Relaxed structures from a DFT study of Ti at the Σ5 (001) twist grain boundary in fcc Al

They can include metastable forms and reference structures, such as a clean host or a free molecule. Learned potentials proposed many of the starting structures, and made any amorphous part.

A periodic cell (Al149Ti), relaxed in r2SCAN with the first 20 atoms held:
150
Lattice="6.3161 6.3161 0 -6.3161 6.3161 0 0.5753 -1.768 30.5268" pbc="T T T"
Al 0.303 0.97 0.214
Al -0.985 3.442 0.216
Al -2.173 6.007 0.222
Al 4.143 6.007 0.222
Al 0.303 7.286 0.214
Al -3.449 8.474 0.224
Al 2.867 8.474 0.224
Al -0.985 9.758 0.216
Al 2.767 1.042 28.314
Al 0.304 2.322 28.31
Al -2.262 3.508 28.323
Al 4.054 3.507 28.323
Al -4.736 4.795 28.318
Al 1.58 4.795 28.318
Al 2.767 7.358 28.314
Al 0.304 8.638 28.31
Al -0.988 6.083 28.615
Al 5.328 6.083 28.615
Al 2.159 2.946 30.447
Al 2.159 9.262 30.447
Al 0.949 2.856 2.13
Al -2.87 4.101 2.133
Al 3.447 4.097 2.131
Al -0.291 5.357 2.127
Al -4.111 6.595 2.134
Al 2.207 6.597 2.133
Al 0.953 9.172 2.131
Al -0.288 11.667 2.128
Al -1.577 1.569 2.212
Al -1.576 7.885 2.213
Al 0.324 0.943 4.144
Al -0.953 3.475 4.142
Al 1.577 4.729 4.139
Al -2.206 5.987 4.145
Al 4.108 5.986 4.144
Al 0.324 7.261 4.141
Al -3.481 8.515 4.142
Al 2.833 8.517 4.144
Al -0.952 9.79 4.144
Al -4.737 4.728 4.15
Al -1.581 1.575 6.146
Al 0.942 2.835 6.139
Al 3.474 4.097 6.14
Al -0.321 5.367 6.14
Al 2.213 6.628 6.139
Al -1.58 7.891 6.147
Al -2.843 4.098 6.154
Al -4.103 6.627 6.154
Al 0.943 9.15 6.153
Al -0.318 11.679 6.155
Al 0.303 0.938 8.142
Al 2.835 2.22 8.14
Al -0.937 3.477 8.139
Al -4.737 4.731 8.14
Al 1.578 4.733 8.124
Al -2.217 6.01 8.14
Al 4.094 5.991 8.139
Al 0.321 7.247 8.138
Al 2.854 8.528 8.142
Al -0.942 9.773 8.141
Al -2.827 4.142 10.147
Al 5.98 5.332 10.146
Al -4.144 6.647 10.144
Al 0.98 9.142 10.143
Al -1.581 1.578 10.153
Al 0.947 2.851 10.158
Al 3.464 4.105 10.164
Al -0.31 5.371 10.165
Al 2.206 6.621 10.158
Al -1.579 7.896 10.154
Al 2.833 2.231 12.138
Al -0.932 3.488 12.141
Al -4.741 4.741 12.081
Ti 1.574 4.741 12.11
Al 4.088 5.993 12.14
Al 0.322 7.25 12.143
Al 0.244 0.923 12.156
Al -2.234 6.074 12.151
Al 2.911 8.556 12.152
Al -0.925 9.726 12.152
Al 0.962 2.863 14.039
Al 3.449 4.124 14.027
Al -0.302 5.362 14.04
Al 2.197 6.622 14.038
Al -2.846 4.208 14.053
Al 5.99 5.281 14.065
Al -4.193 6.639 14.057
Al 1.04 9.165 14.061
Al -1.582 1.594 14.332
Al -1.582 7.912 14.33
Al -4.741 4.783 16.185
Al 1.572 4.782 16.229
Al 0.299 2.239 16.476
Al -2.19 3.485 16.481
Al 4.122 3.524 16.466
Al -0.978 6.052 16.466
Al 5.336 6.088 16.482
Al -3.446 7.348 16.47
Al 2.834 7.338 16.461
Al 0.262 8.55 16.485
Al 0.944 0.346 18.381
Al 2.194 2.921 18.392
Al -0.305 4.166 18.393
Al -2.88 5.42 18.377
Al 3.436 5.423 18.388
Al 0.938 6.664 18.391
Al 2.188 9.238 18.382
Al -0.305 10.486 18.382
Al -1.593 1.633 18.466
Al -1.594 7.949 18.464
Al 0.31 2.265 20.395
Al -2.226 3.543 20.398
Al 4.094 3.542 20.395
Al -4.754 4.796 20.394
Al 1.564 4.795 20.404
Al -0.97 6.051 20.395
Al 5.351 6.052 20.396
Al -3.5 7.324 20.397
Al 2.815 7.328 20.395
Al 0.306 8.585 20.398
Al 0.92 0.383 22.397
Al -1.606 1.641 22.39
Al 2.193 2.904 22.401
Al -0.334 4.163 22.396
Al -2.866 5.432 22.396
Al 3.452 5.433 22.396
Al 0.917 6.697 22.397
Al -1.607 7.958 22.392
Al 2.192 9.221 22.402
Al -0.333 10.481 22.395
Al 2.81 1.004 24.397
Al 0.278 2.28 24.397
Al -2.228 3.534 24.399
Al 4.09 3.534 24.397
Al -4.759 4.813 24.398
Al 1.556 4.811 24.397
Al -0.977 6.067 24.393
Al 5.342 6.067 24.394
Al 2.811 7.32 24.398
Al 0.278 8.597 24.399
Al 2.181 2.914 26.326
Al 2.181 9.229 26.329
Al 0.887 0.378 26.407
Al -1.605 1.623 26.406
Al -0.352 4.202 26.405
Al 5.964 4.202 26.409
Al -2.845 5.441 26.412
Al 3.472 5.441 26.41
Al 0.888 6.695 26.406
Al -1.605 7.937 26.406

A periodic cell (Al149Ti), relaxed in r2SCAN with the first 20 atoms held:
150
Lattice="6.3161 6.3161 0 -6.3161 6.3161 0 0.5753 -1.768 30.5268" pbc="T T T"
Al 0.303 0.97 0.214
Al -0.985 3.442 0.216
Al -2.173 6.007 0.222
Al 4.143 6.007 0.222
Al 0.303 7.286 0.214
Al -3.449 8.474 0.224
Al 2.867 8.474 0.224
Al -0.985 9.758 0.216
Al 2.767 1.042 28.314
Al 0.304 2.322 28.31
Al -2.262 3.508 28.323
Al 4.054 3.507 28.323
Al -4.736 4.795 28.318
Al 1.58 4.795 28.318
Al 2.767 7.358 28.314
Al 0.304 8.638 28.31
Al -0.988 6.083 28.615
Al 5.328 6.083 28.615
Al 2.159 2.946 30.447
Al 2.159 9.262 30.447
Al 0.952 2.859 2.132
Al -2.868 4.1 2.131
Al 3.448 4.103 2.133
Al -0.287 5.356 2.13
Al -4.11 6.594 2.132
Al 2.206 6.596 2.134
Al 0.953 9.176 2.129
Al -0.288 11.671 2.127
Al -1.577 1.571 2.211
Al -1.575 7.887 2.212
Al 0.325 0.945 4.142
Al -0.953 3.478 4.144
Al -4.738 4.73 4.142
Al 1.579 4.733 4.145
Al -2.206 5.987 4.143
Al 4.112 5.99 4.143
Al 0.326 7.266 4.145
Al -3.483 8.515 4.144
Al 2.833 8.517 4.142
Al -0.953 9.795 4.144
Al -1.579 1.578 6.144
Al 0.94 2.84 6.147
Al -2.844 4.101 6.149
Al 3.472 4.098 6.146
Al -0.316 5.373 6.147
Al 2.216 6.632 6.147
Al -1.578 7.895 6.145
Al -0.316 11.685 6.147
Al -4.104 6.629 6.151
Al 0.945 9.157 6.15
Al 0.315 0.943 8.137
Al -0.945 3.472 8.136
Al -4.736 4.737 8.145
Al 1.579 4.739 8.13
Al -2.215 6.005 8.137
Al 4.103 6.005 8.135
Al 0.315 7.263 8.135
Al -3.47 8.532 8.138
Al 2.844 8.536 8.137
Al -0.941 9.79 8.136
Al -1.579 1.586 10.143
Al 0.951 2.833 10.129
Al -2.834 4.115 10.148
Al 3.488 4.116 10.13
Al -0.333 5.37 10.129
Al 5.992 5.367 10.149
Al -4.109 6.644 10.148
Al 2.206 6.652 10.127
Al -1.579 7.902 10.144
Al 0.951 9.155 10.148
Al 1.576 4.747 12.026
Al -4.739 4.746 12.075
Al 0.28 0.965 12.167
Al 2.861 2.225 12.157
Al -0.946 3.468 12.155
Al -2.203 6.047 12.164
Al 4.103 6.028 12.152
Al 0.296 7.27 12.156
Al 2.878 8.529 12.163
Al -0.956 9.766 12.164
Al 0.994 2.908 14.079
Al -2.861 4.178 14.062
Al 3.417 4.168 14.074
Al -0.269 5.339 14.081
Al 6.008 5.329 14.07
Al -4.16 6.635 14.066
Al 2.162 6.599 14.074
Al 0.998 9.188 14.065
Al -1.582 1.605 14.364
Al -1.581 7.918 14.362
Al -4.744 4.781 16.192
Ti 1.575 4.776 16.231
Al 0.296 2.244 16.496
Al -2.184 3.486 16.482
Al 4.11 3.518 16.493
Al -0.967 6.054 16.487
Al 5.324 6.087 16.48
Al 2.833 7.329 16.482
Al -3.442 7.353 16.471
Al 0.255 8.545 16.48
Al 0.964 0.354 18.378
Al 2.19 2.938 18.381
Al -0.283 4.17 18.381
Al -2.869 5.396 18.375
Al 3.417 5.413 18.379
Al 0.944 6.642 18.375
Al 2.165 9.224 18.378
Al -0.314 10.505 18.38
Al -1.593 1.632 18.459
Al -1.593 7.948 18.453
Al 0.314 2.277 20.393
Al -2.231 3.53 20.393
Al 4.082 3.548 20.396
Al -4.753 4.797 20.399
Al 1.563 4.795 20.438
Al -0.957 6.044 20.392
Al 5.354 6.061 20.395
Al -3.49 7.32 20.394
Al 2.807 7.313 20.392
Al 0.297 8.589 20.395
Al 0.919 0.381 22.391
Al -1.606 1.639 22.394
Al 2.19 2.899 22.41
Al -0.338 4.167 22.404
Al -2.865 5.435 22.389
Al 3.456 5.43 22.405
Al 0.922 6.705 22.406
Al -1.606 7.959 22.392
Al 2.19 9.222 22.395
Al -0.335 10.48 22.389
Al 2.81 1 24.399
Al 0.278 2.281 24.398
Al -2.23 3.534 24.4
Al 4.091 3.534 24.398
Al -4.76 4.812 24.393
Al 1.557 4.813 24.401
Al -0.976 6.068 24.393
Al 5.345 6.067 24.393
Al 2.813 7.318 24.397
Al 0.278 8.6 24.401
Al 2.182 2.911 26.33
Al 2.181 9.229 26.33
Al 0.886 0.378 26.41
Al -1.606 1.622 26.408
Al -0.353 4.199 26.411
Al 5.964 4.204 26.409
Al -2.845 5.443 26.413
Al 3.471 5.446 26.412
Al 0.883 6.695 26.408
Al -1.606 7.94 26.406

A periodic cell (Al149Ti), relaxed in r2SCAN with the first 20 atoms held:
150
Lattice="6.3161 6.3161 0 -6.3161 6.3161 0 0.5753 -1.768 30.5268" pbc="T T T"
Al 0.303 0.97 0.214
Al -0.985 3.442 0.216
Al -2.173 6.007 0.222
Al 4.143 6.007 0.222
Al 0.303 7.286 0.214
Al -3.449 8.474 0.224
Al 2.867 8.474 0.224
Al -0.985 9.758 0.216
Al 2.767 1.042 28.314
Al 0.304 2.322 28.31
Al -2.262 3.508 28.323
Al 4.054 3.507 28.323
Al -4.736 4.795 28.318
Al 1.58 4.795 28.318
Al 2.767 7.358 28.314
Al 0.304 8.638 28.31
Al -0.988 6.083 28.615
Al 5.328 6.083 28.615
Al 2.159 2.946 30.447
Al 2.159 9.262 30.447
Al 0.955 2.86 2.134
Al -2.872 4.102 2.131
Al 3.449 4.104 2.133
Al -0.287 5.353 2.127
Al -4.11 6.601 2.133
Al 2.208 6.595 2.133
Al 0.954 9.175 2.133
Al -0.288 11.673 2.131
Al -1.574 1.571 2.211
Al -1.573 7.891 2.209
Al 0.327 0.952 4.145
Al -0.947 3.483 4.143
Al -4.736 4.732 4.145
Al 1.584 4.733 4.146
Al -2.204 5.993 4.139
Al 0.328 7.268 4.144
Al -3.481 8.519 4.142
Al 2.834 8.518 4.143
Al -0.949 9.802 4.143
Al 4.114 5.991 4.151
Al -2.841 4.102 6.138
Al -0.307 5.377 6.14
Al -4.102 6.633 6.14
Al -1.576 7.905 6.133
Al -1.574 1.586 6.15
Al 0.948 2.846 6.153
Al 3.475 4.105 6.155
Al 2.218 6.633 6.157
Al 0.947 9.163 6.152
Al -0.31 11.691 6.156
Al 0.315 0.965 8.144
Al -0.946 3.494 8.142
Al 1.59 4.732 8.147
Al -4.721 4.753 8.146
Al -2.208 6.01 8.111
Al 4.11 6.01 8.139
Al 0.312 7.262 8.141
Al -3.461 8.526 8.141
Al 2.837 8.533 8.143
Al -0.924 9.801 8.146
Al -1.598 1.606 10.148
Al -2.827 4.141 10.148
Al 3.514 4.118 10.149
Al 0.957 2.85 10.16
Al -0.332 5.379 10.162
Al 6.01 5.406 10.154
Al 2.202 6.628 10.151
Al -4.085 6.665 10.164
Al -1.572 7.895 10.152
Al 0.962 9.164 10.163
Al 1.605 4.731 12.082
Al -4.703 4.786 12.075
Ti -2.204 6.037 12.13
Al 0.272 1.003 12.156
Al 2.896 2.206 12.157
Al -0.972 3.504 12.153
Al 4.116 6.045 12.154
Al 0.279 7.261 12.158
Al 2.855 8.516 12.158
Al -0.922 9.8 12.153
Al -2.875 4.185 14.046
Al -0.313 5.351 14.048
Al 6.04 5.396 14.045
Al -4.124 6.645 14.043
Al 0.989 9.199 14.045
Al 0.986 2.885 14.061
Al 3.496 4.154 14.06
Al 2.168 6.594 14.055
Al -1.595 7.873 14.315
Al -1.611 1.63 14.352
Al -4.762 4.771 16.178
Al 1.559 4.763 16.179
Al 0.266 2.209 16.489
Al -2.197 3.502 16.48
Al 4.117 3.471 16.494
Al -0.997 6.048 16.5
Al 5.3 6.045 16.475
Al -3.479 7.325 16.494
Al 2.835 7.338 16.478
Al 0.269 8.519 16.467
Al 0.925 0.331 18.387
Al 2.18 2.909 18.391
Al -0.31 4.152 18.394
Al -2.893 5.405 18.403
Al 3.423 5.406 18.388
Al 0.931 6.652 18.389
Al 2.181 9.229 18.384
Al -0.312 10.469 18.386
Al -1.603 1.618 18.466
Al -1.601 7.934 18.476
Al 0.296 2.249 20.401
Al -2.231 3.526 20.401
Al 4.083 3.531 20.398
Al -4.765 4.783 20.402
Al 1.552 4.784 20.402
Al -0.98 6.036 20.406
Al 5.335 6.038 20.399
Al -3.515 7.318 20.4
Al 2.804 7.319 20.399
Al 0.299 8.569 20.396
Al 0.912 0.374 22.401
Al -1.612 1.632 22.395
Al 2.187 2.896 22.404
Al -0.34 4.154 22.399
Al -2.873 5.422 22.401
Al 3.447 5.424 22.401
Al 0.918 6.69 22.4
Al -1.611 7.949 22.394
Al 2.187 9.213 22.402
Al -0.341 10.474 22.398
Al 2.804 0.997 24.399
Al 0.273 2.275 24.4
Al -2.233 3.527 24.398
Al 4.085 3.529 24.4
Al -4.766 4.805 24.4
Al 1.552 4.806 24.399
Al -0.981 6.059 24.396
Al 5.336 6.06 24.396
Al 2.806 7.315 24.399
Al 0.275 8.591 24.4
Al 2.177 2.909 26.33
Al 2.177 9.226 26.329
Al 0.886 0.376 26.406
Al -1.608 1.618 26.408
Al -0.355 4.2 26.409
Al 5.961 4.2 26.409
Al -2.847 5.439 26.412
Al 3.467 5.437 26.413
Al 0.887 6.693 26.407
Al -1.606 7.936 26.408

A periodic cell (Al149Ti), relaxed in r2SCAN with the first 20 atoms held:
150
Lattice="6.3161 6.3161 0 -6.3161 6.3161 0 0.5753 -1.768 30.5268" pbc="T T T"
Al 0.303 0.97 0.214
Al -0.985 3.442 0.216
Al -2.173 6.007 0.222
Al 4.143 6.007 0.222
Al 0.303 7.286 0.214
Al -3.449 8.474 0.224
Al 2.867 8.474 0.224
Al -0.985 9.758 0.216
Al 2.767 1.042 28.314
Al 0.304 2.322 28.31
Al -2.262 3.508 28.323
Al 4.054 3.507 28.323
Al -4.736 4.795 28.318
Al 1.58 4.795 28.318
Al 2.767 7.358 28.314
Al 0.304 8.638 28.31
Al -0.988 6.083 28.615
Al 5.328 6.083 28.615
Al 2.159 2.946 30.447
Al 2.159 9.262 30.447
Al 0.951 2.862 2.13
Al -2.869 4.102 2.134
Al 3.445 4.102 2.133
Al -0.29 5.355 2.129
Al -4.113 6.593 2.131
Al 2.201 6.597 2.136
Al 0.952 9.176 2.132
Al -0.294 11.671 2.129
Al -1.581 1.575 2.209
Al -1.578 7.886 2.211
Al 0.32 0.952 4.138
Al -0.958 3.48 4.142
Al -4.74 4.734 4.145
Al 1.574 4.737 4.145
Al -2.208 5.988 4.145
Al 4.106 5.988 4.145
Al -3.489 8.52 4.143
Al 2.828 8.519 4.144
Al -0.958 9.794 4.142
Al 0.322 7.265 4.15
Al -1.593 1.581 6.135
Al 0.934 2.849 6.137
Al 3.464 4.106 6.149
Al -4.105 6.634 6.14
Al -0.324 11.687 6.137
Al -2.851 4.104 6.152
Al -0.322 5.373 6.153
Al 2.208 6.632 6.158
Al -1.588 7.897 6.152
Al 0.936 9.163 6.155
Al 0.305 0.951 8.108
Al 2.823 2.213 8.14
Al -0.948 3.469 8.139
Al 1.581 4.748 8.146
Al -4.758 4.753 8.146
Al -2.218 5.994 8.14
Al 4.102 6.015 8.141
Al 0.304 7.265 8.139
Al 2.829 8.549 8.145
Al -0.968 9.791 8.143
Al -0.316 5.366 10.147
Al -1.604 7.883 10.147
Al -1.577 1.596 10.155
Al 0.935 2.833 10.156
Al -2.847 4.127 10.164
Al 3.467 4.12 10.158
Al 5.97 5.396 10.155
Al -4.138 6.648 10.152
Al 2.203 6.675 10.151
Al 0.912 9.175 10.151
Ti 0.285 0.968 12.13
Al -4.781 4.785 12.074
Al 1.588 4.778 12.081
Al 2.821 2.193 12.151
Al -0.944 3.445 12.154
Al -2.201 6.026 12.159
Al 4.115 6.067 12.156
Al 0.276 7.282 12.158
Al 2.843 8.56 12.152
Al -0.997 9.751 12.155
Al 0.976 2.866 14.049
Al -2.882 4.161 14.038
Al 5.997 5.361 14.047
Al -4.178 6.618 14.045
Al 0.933 9.211 14.048
Al 3.435 4.161 14.052
Al -0.276 5.34 14.06
Al 2.174 6.673 14.065
Al -1.539 1.584 14.312
Al -1.617 7.884 14.344
Al -4.735 4.764 16.178
Al 1.589 4.774 16.178
Al 0.3 2.222 16.505
Al -2.162 3.496 16.46
Al 4.152 3.49 16.482
Al -0.979 6.059 16.484
Al 5.353 6.06 16.5
Al -3.467 7.339 16.469
Al 2.889 7.344 16.483
Al 0.308 8.519 16.484
Al 0.954 0.337 18.405
Al 2.206 2.918 18.392
Al -0.294 4.161 18.391
Al -2.876 5.413 18.378
Al 3.448 5.412 18.385
Al 0.957 6.654 18.39
Al 2.208 9.232 18.383
Al -0.289 10.472 18.391
Al -1.577 1.63 18.474
Al -1.58 7.944 18.465
Al 0.321 2.259 20.405
Al -2.212 3.536 20.397
Al 4.107 3.534 20.398
Al -4.744 4.786 20.4
Al 1.576 4.788 20.402
Al -0.959 6.046 20.397
Al 5.357 6.041 20.401
Al -3.488 7.322 20.398
Al 2.825 7.324 20.396
Al 0.32 8.574 20.398
Al 0.928 0.375 22.402
Al -1.597 1.638 22.393
Al 2.202 2.901 22.405
Al -0.325 4.164 22.396
Al -2.856 5.427 22.398
Al 3.459 5.429 22.398
Al 0.928 6.696 22.403
Al -1.596 7.954 22.394
Al 2.2 9.216 22.404
Al -0.325 10.475 22.397
Al 2.817 1 24.397
Al 0.285 2.278 24.399
Al -2.221 3.531 24.398
Al 4.097 3.531 24.399
Al -4.752 4.809 24.397
Al 1.563 4.811 24.4
Al -0.97 6.064 24.396
Al 5.347 6.063 24.396
Al 2.816 7.317 24.399
Al 0.284 8.594 24.4
Al 2.185 2.912 26.33
Al 2.184 9.227 26.328
Al 0.891 0.378 26.408
Al -1.603 1.621 26.406
Al -0.35 4.201 26.408
Al 5.966 4.201 26.407
Al -2.842 5.44 26.413
Al 3.473 5.44 26.413
Al 0.892 6.694 26.407
Al -1.601 7.938 26.407

A slab (Al149Ti), relaxed in r2SCAN with the first 20 atoms held:
150
Lattice="6.3161 6.3161 0 -6.3161 6.3161 0 0 0 41.18" pbc="T T F"
Al 0.295 2.348 18.391
Al -2.271 3.536 18.391
Al -4.74 4.817 18.391
Al 1.576 4.817 18.391
Al -3.552 7.383 18.391
Al 2.764 7.383 18.391
Al 0.295 8.664 18.391
Al -2.271 9.852 18.391
Al -0.988 6.1 18.682
Al 5.328 6.1 18.682
Al 2.17 2.942 20.535
Al 2.17 9.258 20.535
Al -0.396 1.661 20.818
Al -1.58 4.224 20.818
Al -5.428 5.508 20.818
Al 0.888 5.508 20.818
Al -2.864 6.692 20.818
Al 3.452 6.692 20.818
Al -0.396 7.976 20.818
Al -1.58 10.54 20.818
Al 0.275 2.313 6.455
Al -2.251 3.571 6.456
Al -4.777 4.837 6.458
Al 1.539 4.837 6.457
Al -0.989 6.101 6.459
Al 5.329 6.102 6.459
Al -3.515 7.366 6.457
Al 2.802 7.364 6.457
Al 0.275 8.628 6.456
Al -2.25 9.89 6.455
Al -1.62 1.68 8.474
Al 2.17 2.943 8.474
Al -0.356 4.205 8.473
Al -2.883 5.47 8.474
Al 3.433 5.469 8.474
Al -5.408 6.732 8.474
Al 0.907 6.732 8.473
Al -1.621 7.997 8.473
Al 2.171 9.258 8.474
Al -0.356 10.521 8.474
Al 0.275 2.312 10.477
Al -2.252 3.573 10.477
Al -4.777 4.836 10.476
Al 1.539 4.837 10.476
Al -0.988 6.101 10.476
Al 5.328 6.1 10.476
Al -3.515 7.365 10.476
Al 2.8 7.365 10.475
Al 0.275 8.628 10.477
Al -2.252 9.889 10.477
Al -1.624 1.679 12.476
Al 2.17 2.943 12.476
Al -0.352 4.207 12.476
Al -2.882 5.464 12.473
Al 3.434 5.464 12.473
Al -5.411 6.737 12.474
Al 0.906 6.737 12.474
Al -1.624 7.995 12.476
Al 2.17 9.258 12.476
Al -0.352 10.522 12.476
Al 0.266 2.316 14.475
Al -2.242 3.569 14.475
Al -4.772 4.846 14.478
Al 1.544 4.846 14.477
Al -0.988 6.101 14.474
Al 5.328 6.1 14.474
Al -3.519 7.354 14.477
Al 2.797 7.354 14.477
Al 0.266 8.632 14.477
Al -2.242 9.885 14.476
Al 2.17 2.942 16.405
Al 2.171 9.259 16.405
Al -1.613 1.65 16.482
Al -0.363 4.234 16.483
Al -2.857 5.476 16.482
Al 3.459 5.475 16.482
Al -5.435 6.726 16.482
Al 0.881 6.726 16.482
Al -1.613 7.967 16.483
Al -0.363 10.551 16.483
Al -2.278 2.318 22.734
Al 0.301 3.57 22.736
Al -3.519 4.813 22.737
Al 2.797 4.812 22.736
Al -4.772 7.391 22.734
Al 1.543 7.388 22.733
Al -2.277 8.634 22.732
Al 0.303 9.886 22.731
Al -0.99 6.101 22.808
Al 5.329 6.1 22.813
Al 2.169 2.945 24.747
Al -1.614 4.198 24.748
Al -5.4 5.477 24.749
Al 0.916 5.478 24.744
Al -2.89 6.728 24.745
Al 3.425 6.727 24.746
Al -0.362 8.007 24.741
Al 2.168 9.262 24.747
Al -1.613 10.513 24.743
Al -0.362 1.69 24.756
Al 2.807 4.839 26.75
Al -0.988 6.101 26.736
Al 1.534 7.367 26.741
Al -2.252 8.625 26.741
Al 0.276 9.9 26.741
Al -2.258 2.31 26.756
Al 0.279 3.586 26.759
Al -3.509 4.84 26.754
Al 5.326 6.099 26.753
Al -4.777 7.366 26.755
Al -0.357 1.681 28.726
Al 2.17 2.962 28.744
Al -1.631 4.207 28.741
Al -5.394 5.477 28.74
Al 0.896 5.491 28.743
Al -2.868 6.749 28.742
Al 3.434 6.717 28.742
Al -0.358 7.999 28.724
Al 2.155 9.246 28.744
Al -1.605 10.507 28.741
Al -2.263 2.28 30.738
Al 0.241 3.59 30.74
Al 5.363 6.091 30.738
Al -4.766 7.402 30.738
Al -3.514 4.843 30.752
Al 2.802 4.843 30.756
Al -0.993 6.13 30.784
Al 1.512 7.362 30.78
Al -2.224 8.637 30.779
Al 0.282 9.868 30.785
Al -0.355 1.682 32.745
Al 2.119 2.988 32.73
Al -1.659 4.163 32.731
Al -5.369 5.519 32.732
Al 0.865 5.48 32.75
Al 3.484 6.695 32.73
Al -2.875 6.776 32.751
Ti -0.355 8.001 32.829
Al 2.163 9.224 32.752
Al -1.577 10.52 32.75
Al -3.513 4.843 34.733
Al 2.803 4.843 34.729
Al -1.05 6.056 34.691
Al 1.596 7.305 34.688
Al -2.306 8.694 34.686
Al 0.338 9.948 34.691
Al 0.164 3.593 34.767
Al 5.442 6.091 34.773
Al -4.765 7.476 34.767
Al 4.055 8.52 34.766
